Compound & Space group & System & Method & Ionization energy [eV] & experiment \\
\hline
brookite titanium(IV) oxide & - & (010)-oriented surface, thickness t = 13.8 Å & HSE06 & 8.79 & TiO2 (anatase, I41/amd): ionisation energy 7.3 eV (valence band maximum relative to vacuum) \\
NaFrH$_{2}$ & P4/nmm & (100)-oriented surface, thickness t = 18.0 Å & HISS & 4.48 & - \\